Crystal, Space group, System, Theory, Remark, Isotropic component of the germanium-73 hyperfine tensor [MHz], ⁷³Ge dipolar hyperfine constant T (A∥ = a_iso + 2T) [MHz]
α-quartz GeO2, -, "N_{O}–N_{O} center, charge -1, spin 1/2, about C1 symmetry, nucleus: Ge with 1 N at 1.75 Å and 3 O at 1.77 to 1.79 Å, 4.39 Å from the atom with the most spin", DFT-HSE06, this charge is never the stable one; the isotropic part lacks core polarization, -11.6, -0.80
diamond-cubic Ge, Fd-3m, "Cd_{Ge} defect, at the measured lattice, charge -1, spin 1/2, about Cs symmetry, nucleus: Ge with 3 Ge at 2.42 to 2.43 Å and 1 Cd at 2.51 Å, 4.15 Å from the atom with the most spin", PBEsol on HSE06 geometries, "probably depends on the cell's size; sensitive to the k-mesh; rough, as it's sensitive to the k-mesh; the isotropic part lacks core polarization", 1.86, -0.32